First-principles data

InSb3S6 (space group No. 160) by r2SCAN+rVV10 → V/N 24 A^3/atom
BiRhS (space group P213), temperature: 300, mass of: S, mass: 127.6 by Boltzmann equation in the hybrid HSE06, with S's mass set to 127.6 → off-diagonal share of the phonon thermal conductivity at 300 K in an HSE06 BTE calculation with the mass of one atomic species changed 0.77 %, Γ_4ph/Γ_total of heat-carrying modes (300 K, BTE, HSE06, modified mass for one element) 2.4 %, phonon mean free path at 50% cumulative lattice thermal conductivity at 300 K (BTE, HSE06, one element's mass changed) 113.6 nm, a-axis phonon thermal conductivity κph at T = 300 K from HSE06 Boltzmann transport with one element's mass artificially changed 10.65 W m⁻¹ K⁻¹, lattice thermal conductivity along the b axis at 300 K from the Boltzmann transport equation in HSE06 with the atomic mass of one element changed 10.65 W m⁻¹ K⁻¹, κ_lat,c (300 K, BTE, HSE06, mass substitution on one element) 10.65 W m⁻¹ K⁻¹
Ti2Tl2O7 (space group No. 12) by r2SCAN meta-GGA → highest Γ-point phonon frequency without LO–TO splitting 849 cm⁻¹, frequency of the most intense Raman mode in the 120–400 cm⁻¹ range 248 cm⁻¹, dS/dΩ of the strongest Raman line within 120–400 cm⁻¹ 679.5 10⁻⁹ per cm and steradian, Raman area ratio A_peak/A_total (strongest peak within 120–400 cm⁻¹ over full spectrum) 34 %, Raman efficiency summed over all non-longitudinal modes between 120 and 400 cm⁻¹ 1326.4 10⁻⁹ per cm and steradian
CsTe4 (space group No. 14) by r2SCAN, from the elastic constants → longitudinal elastic wave velocity of the polycrystalline aggregate 2.11 km s⁻¹, S-wave velocity VS of the polycrystalline aggregate 1.16 km s⁻¹, elastic Debye temperature 107 K
FePS(001) surface (space group No. 14), non-spin-polarized by r2SCAN meta-GGA → γ_surf 1.2 J/m^2
TaIBr4 (space group No. 2) by r2SCAN meta-GGA → V/N 36 A^3/atom
Al2MgGeN4 (space group No. 31), temperature: 300 by r2SCAN meta-GGA → lattice thermal conductivity along the most conductive direction at 300 K (BTE, r2SCAN) 91.76 W m⁻¹ K⁻¹, direction-averaged phonon thermal conductivity of the isotopically pure crystal at 300 K from the Boltzmann transport equation with r2SCAN 97.18 W m⁻¹ K⁻¹, 4-phonon to total scattering rate ratio for heat-carrying modes (phonon BTE, r2SCAN, 300 K) 1.6 %, r2SCAN BTE mean free path Λ50 at 50% thermal conductivity accumulation at 300 K 349.2 nm, κph,a (300 K, r2SCAN BTE) 90.31 W m⁻¹ K⁻¹, phonon thermal conductivity along b at 300 K from r²SCAN Boltzmann transport calculations 83.68 W m⁻¹ K⁻¹
Bi4Ta2O11 (space group P-1) by r2SCAN meta-GGA → electronic dielectric permittivity εel (r2SCAN meta-GGA) 5.74